DFT results

Ta-W-Mo compound Ta₂W₂Mo (I4mm, no. 107) / LDA / volume: 16.0 Å³/atom
Ca-Mg-Au compound CaMgAu₂ (P4/mmm, no. 123), +2.4% shear deformation between [100] and [001] / PBEsol (remark: without LO-TO splitting) / top optical phonon: 248 cm-1
cadmium lead arsenide (CdPbAs₂) (P-4m2, no. 115), using the CdSnAs₂ cell parameters / LDA / density of states within about 0.2 eV of the Fermi level: 0.143 states/eV per atom
Ti-V-Ag compound Ti₂VAg (P4₂/mmc, no. 131) / HSE06 (remark: without LO-TO splitting) / top optical phonon: 349 cm-1
Mg-Rh-Cd compound Mg₄RhCd (P4/mmm, no. 123) / PET-OMAD-S (machine-learned potential) (remark: doubtful: it relaxed to a cell whose proportions differ from the given one's by over 8%) / energy of formation: -0.22 eV/atom
Nb-W-Mo compound NbW₄Mo (C2/m, no. 12), ε = +3% along [010], all other strain components zero / HSE06 / computed band gap: 0.00 eV
Tl3H2F (Immm), at 1.5 GPa / HSE06 / computed band gap: 0.00 eV
NaBaAs (F-43m) / vdW-DF-C09 / lowest optical phonon at the zone centre (negative if imaginary): 139.3 cm⁻¹
NbTaSrCa₂BaO₉ (P3m1, no. 156) / r²SCAN / volume: 15.7 Å³/atom
HfZrPtS6 (P3m1) / r²SCAN+D3(BJ) / lowest optical phonon at the zone centre (negative if imaginary): 23.00 cm⁻¹
Al₂In₃AsSb₄ (R3m, no. 160) / vdW-DF3-opt1 (remark: doubtful: it includes the strain energy of another functional's geometry) / energy of formation: -0.14 eV/atom
copper arsenide (Cu₄As) (I4/m, no. 87) / HSE06 (remark: without LO-TO splitting) / top optical phonon: 193 cm-1